DFT results

[DFT-PBEsol] hcp-Ru STGB (11-23)[1-100] with Ta solute, A = 0.83 nm² per solute (remark: only its sign in r2SCAN was checked against measurements): Rice-Wang change in work of separation per solute atom, solute at its most stable site on either fracture surface (negative if embrittling) = 0.31 eV
[TASK on r2SCAN geometries] SnO₂ (P42/mnm) heavily doped with Ce to 1.1×10²¹ cm⁻³ (4.17% substitution of Sn), non-SOC calculation, ordered array of neutral impurities, host at its undoped r2SCAN lattice constants (remark: the same calculation in HSE06 missed its lab check; other states lie between the host-like edges): theoretical change in E_g with doping (host-like valence edge to host-like conduction edge) = 0.262 eV